When the gas-phase dissociative electron attachment e⁻ + PCl2(OiPr) → PCl2 + OiPr⁻ is calculated with r2SCAN-D4//ωB97X-D3(BJ) (remark: not checked against measurements), the thermochemical reaction threshold ΔE(0 K) is 1.89 eV.

We ran LAK on r2SCAN geometries on an In atom (bonded to 5 O; to 6 O without the defect; 3.68 Å from the defect) at an O vacancy holding two H (charge +2; as one H on metal and a hydroxyl; the missing O was bonded to 1 In, 1 Ga and 2 Zn; nearest metals Ga at 1.8 Å, In at 2.1 Å, Zn at 2.4 Å, Zn at 2.5 Å and In at 3.5 Å) in amorphous InGaZnO4 quenched at 270 K/ps (remark: such values missed their lab check, which had only other elements; a learned potential made the glass; the sign means little, as η is near 1) and found that its C_Q (e²qQ/h) of ¹¹⁵In is -209 MHz.

When the gas-phase dissociative electron attachment e⁻ + TeMe(vinyl) → TeMe + C2H3⁻ is calculated with r2SCAN-D4//ωB97X-D3(BJ) (remark: not checked against measurements), the thermochemical reaction threshold ΔE(0 K) is 2.01 eV.

We ran HSE06 on r2SCAN geometries on Cu interstitial in hydrogenated amorphous silicon carbonitride (a-SiCN:H, 21 at.% H) (charge q = -1, EF − E_VBM = Eg/2, mean of the per-cell minimum-energy sites) (remark: not checked against measurements; the glass is a bond-switching model; the guest binds to a flaw of the glass in some cells; the glass settled further in some cells) and found that its solution energy relative to an isolated Cu atom is -2.17 eV.

When the reaction N-H* + SiMe2(tBu)(NMe2) → N-SiMe2(tBu)* + HNMe2 (SiMe2(tBu)(NMe2) = (tert-butyl)(dimethylamino)dimethylsilane) on amorphous Si3N4 surface with 4.3 NH2 nm⁻² and 4.3 NH nm⁻² (10 Pa gas pressure, 1.16 nm² cell) is calculated with transition-state theory on r2SCAN+rVV10 (remark: this method missed its lab check on sticking probabilities; its edge-sharing tetrahedra may be unusually reactive; one patch of a glass that a learned potential made; the slab has a lower form), the Arrhenius parameter Ea for the rate constant from the adsorbed state at 250 °C is 1.58 eV, the log10 of the pre-exponential factor for the reaction from the adsorbed state in s⁻¹ at 250 °C is 11.1, the log10 of the rate constant from the adsorbed state in s⁻¹ at 250 °C is -4.1, the log10 of the backward rate constant (s⁻¹) at 250 °C is -5.8 and the log10 of the reactive sticking probability at 250 °C is -16.7.

We ran a collision-limit estimate on CCSD(T)//PBE0-D3(BJ) on the gas-phase reaction Ir(MeCp)(cod) → Ir(MeCp) + cod (cod: 1,5-cyclooctadiene) (remark: not checked against measurements) and found that its upper-limit estimate of log10(k∞ / s⁻¹) at T = 200 °C is -34.5, its upper-limit estimate of log10(k∞ / s⁻¹) at T = 300 °C is -24.7 and its upper-limit estimate of log10(k∞ / s⁻¹) at T = 400 °C is -17.8.

We ran B2GP-PLYP-D3(BJ)//ωB97X-D3(BJ) on the gas-phase dissociative electron attachment e⁻ + Pd(allyl)H → PdH + allyl⁻ (remark: not checked against measurements) and found that its thermochemical reaction threshold ΔE(0 K) is 1.90 eV.

We ran HSE06 on r2SCAN geometries on an In atom (neighbours O at 2.13, 2.17, 2.18, 2.18, 2.28 and 2.47 Å; nearest metal In at 3.09 Å; 4.49 Å from the defect) at an O vacancy (charge +1; the missing O was bonded to 2 In, 1 Ga and 1 Zn; nearest metals Ga at 1.8 Å, Zn at 1.9 Å, In at 2.7 Å, In at 2.7 Å and Zn at 3.3 Å) in amorphous In-Ga-Zn oxide (In:Ga:Zn = 2:1:2) (remark: not checked against measurements; a learned potential made the glass; this method's Ga and In couplings were 30 to 70% too small in two measured radicals; the isotropic part lacks core polarization; this form is never the stable one in HSE06) and found that its ¹¹⁵In isotropic hyperfine coupling constant is 65.8 MHz, its weakest principal hyperfine coupling to the indium-115 nucleus is 64.2 MHz, its intermediate-magnitude principal value of the ¹¹⁵In hyperfine tensor is 64.3 MHz and its largest-magnitude eigenvalue of the In-115 hyperfine matrix is 68.9 MHz.

When the etch step *WCl + *Cl → WCl2(g) (the W is an adatom, and takes Cl from the terrace) on Cl-covered W(110) (3.5 Cl atoms per nm² on the terrace) (lateral cell area of 1.13 nm²) is calculated with RPBE//r2SCAN+rVV10 (remark: not checked against measurements), the reaction barrier is 0.87 eV and the transition-state energy relative to the adsorbed products is 0.82 eV.

We ran RPBE-D3//r2SCAN+rVV10 on OH adsorbed on bare bixbyite In2O3(111) (coverage 0.56 per nm², intact) (remark: not checked against measurements) and found that its adsorption energy (negative if bound) is -1.54 eV.

When AlLuSi (Cmcm, #63) (r²SCAN meta-GGA geometry, axes labelled b, c, a from longest to shortest) is calculated with LAK, the areal ballistic conductance for transport normal to the (001) plane is 0.371 ×10¹⁵ S/m², the areal ballistic conductance for transport normal to the (100) plane is 0.531 ×10¹⁵ S/m², the areal ballistic conductance for transport normal to the (010) plane is 0.288 ×10¹⁵ S/m², the areal ballistic conductance for transport normal to the (110) plane is 0.504 ×10¹⁵ S/m², the areal ballistic conductance for transport normal to the (101) plane is 0.474 ×10¹⁵ S/m² and the areal ballistic conductance for transport normal to the (011) plane is 0.363 ×10¹⁵ S/m².

When the gas-phase dissociation HC3N → C2H + CN (parent molecule: cyanoacetylene) is calculated with r2SCAN-D4//ωB97X-D3(BJ) (remark: not checked against measurements), the bond strength (BDE, 0 K) is 6.57 eV.